First-principles data

formula, case, functional, remark, transition level above valence band of β-Ga2O3 (+1/0) [eV]
oxygen vacancy near the a-SiO₂/β-Ga₂O₃(010) interface, "0.8 Å into the β-Ga2O3 from interface 1, at a site bonded to 2 Ga + 1 Si", HISS, one site in one model; a metastable level in HSE06; the same calculation in HSE06 missed its lab check, 3.43